{"formula": "gas-phase formation of MoO(HCOO)Cl3 and HCl from MoOCl4 and HCOOH by protonolysis", "xc": "PW6B95-D3(BJ)//ωB97X-D3(BJ)", "remark": "the same calculation in ωB97M-V missed its lab check on transition metals' reaction enthalpies", "molar reaction enthalpy ΔrH at T = 298 K [kJ/mol]": 4.2}
{"formula": "isolated F adatom on a free-standing β-As monolayer", "xc": "rev-vdW-DF2", "remark": "not checked against measurements", "defect formation energy in the neutral charge state, with the chemical potential set by F2 gas [eV]": -1.81}
{"formula": "H-covered Si(001)-2×1, strained by −1.5% in its plane", "case": "reaction Si3H8(g) + H* → SiH3* + Si2H6(g) (exchange with a surface group; the molecule's Si atom gives one of its own H atoms to the leaving group, and takes the surface's) at a surface Si atom, A = 2.29 nm² per surface cell", "xc": "transition-state theory on HSE06-D3(BJ)//r2SCAN+rVV10", "remark": "not checked against measurements; a higher saddle may lie on the way", "log₁₀ of the rate of crossing the barrier from the gas, per free site, in s⁻¹, at p = 1 Torr and T = 400 °C": -9.1, "log₁₀ of the rate of crossing the barrier from the gas, per free site, in s⁻¹, at p = 1 Torr and T = 600 °C": -6.6, "log₁₀ of the rate of crossing the barrier from the gas, per free site, in s⁻¹, at p = 1 Torr and T = 800 °C": -5.0, "log₁₀ of the rate of crossing the barrier from the gas, per free site, in s⁻¹, at p = 1 Torr and T = 1000 °C": -3.9, "log10 k (s⁻¹) for barrier crossing from the adsorbed state, 400 °C": -1.6, "log10 k (s⁻¹) for barrier crossing from the adsorbed state, 600 °C": 1.7}
{"formula": "monoclinic HfO2", "sg": "P21/c", "case": "interstitial Ti, net spin 0 μB at charge +4 and 1 μB at charge +3", "xc": "r2SCAN + one-dimensional multiphonon theory with HSE06 coupling", "remark": "from an extrapolated curve; other routes probably dominate; such values missed their lab check badly, and real capture can be far faster", "electron capture cross section by direct multiphonon emission at 300 K for the defect in charge state +4 [cm²]": 4e-21}
{"formula": "gas-phase reaction Mo(CO)5(thf) → Mo(CO)5 + THF", "case": "thf: tetrahydrofuran", "xc": "CCSD(T)//PBE0-D3(BJ)", "BDE at 298 K [kJ/mol]": 111.3}
{"formula": "C atom at an interstitial site inside a suspended 2H-WS2 monolayer", "xc": "HSE06", "remark": "the same atoms are lower as another defect; a charge between them is left out, and may be lower; an unsure charge correction; such values missed their lab check", "(0/2−) level relative to the valence band maximum [eV]": 2.80, "(0/2−) level's depth below the conduction band minimum [eV]": -0.44, "ε(0/-2) vs. vacuum [eV]": -3.32}
{"formula": "amorphous In-Zn mixed oxide with a molar In-to-Zn ratio of 1:3", "case": "Zn atom (with a share of the trapped electrons; neighbours O at 1.96, 2.02 and 2.13 Å; nearest metal Zn at 2.54 Å; 1.44 Å from the defect) at an O vacancy (charge 0; the missing O was bonded to 1 In and 3 Zn; nearest metals Zn at 1.4 Å, Zn at 1.8 Å, In at 2.0 Å, Zn at 2.5 Å and Zn at 3.1 Å)", "xc": "LAK on r2SCAN geometries", "remark": "such values missed their lab check; a learned potential made the glass; the structure isn't a minimum in HSE06", "⁶⁷Zn quadrupole coupling C_Q (eQV_zz/h) [MHz]": 14.8, "asymmetry parameter of the nuclear quadrupole interaction": 0.87}
{"formula": "reaction intermediate along the gas-phase insertion pathway from RhCl(CO)2 and SiH2 to Rh(SiH2Cl)(CO)2", "case": "2S+1 = 1, bonds present: old and new, off-path structure", "xc": "ωB97X-D3(BJ)", "entropy minus the summed entropies of the isolated reactants, all at 1 bar and 298 K [J/(mol K)]": -157.6, "r_Rh–H (extra reactant–reactant bond) [angstrom]": 1.72, "Mayer bond order of the additional Rh–H bond between the two reactants": 0.41, "Hirshfeld group charge Q of the atoms originating from the first reactant [e]": 0.09}
{"formula": "cyclo[CH2CH2CH2CH2CHCH]* on Si-terminated tetragonal WSi2(112)", "xc": "r2SCAN+rVV10//rev-vdW-DF2", "remark": "the same calculation in rev-vdW-DF2 missed its lab check", "ΔE_ads (negative for stable adsorption) [eV]": -1.56, "ΔEf [CH4(g)/H2(g) reference] [eV]": 4.36}
{"formula": "scandium-doped wurtzite GaN (4.17% of cation sites)", "case": "zero pressure, single Ga46Sc2N48 SQS realization, uniform (no nucleation or domain walls) switching through the layered hexagonal structure", "xc": "r2SCAN+rVV10", "switched charge density along c divided by two (Ps) [μC/cm²]": 132.4, "mean distance moved by the anions relative to the cations [angstrom]": 1.271, "path-averaged effective charge of an anion [e]": -2.97}
{"formula": "CO2(ads) on Rh(211)", "xc": "r2SCAN+rVV10//rev-vdW-DF2", "remark": "the same calculation in rev-vdW-DF2 missed its lab check on binding energies; the slab's lower magnetic state isn't used", "harmonic ΔG_ads at 200 °C, 10 Pa [eV]": 0.13, "harmonic ΔG_ads at 300 °C, 10 Pa [eV]": 0.38, "harmonic ΔG_ads at 400 °C, 10 Pa [eV]": 0.63}
{"formula": "clean (111) surface of platinum", "case": "one impact of a neutral 14.3 eV Xe atom, θi = 45° from the normal, impact parameters b1 = 0.70 Å and b2 = 1.57 Å (both top-layer Pt), Ts = 0 K, depth = 0 at the topmost host atom, negative above", "xc": "r2SCAN molecular dynamics", "remark": "one trajectory, not a mean", "kinetic energy of the target slab 1.3 fs into the simulation [eV]": 0.00, "kinetic energy of the target slab 16.5 fs into the simulation [eV]": 0.00, "kinetic energy of the target slab 30.6 fs into the simulation [eV]": 0.00, "kinetic energy of the target slab 44.8 fs into the simulation [eV]": 0.00, "kinetic energy of the target slab 59 fs into the simulation [eV]": 0.01, "kinetic energy of the target slab 73.8 fs into the simulation [eV]": 0.07}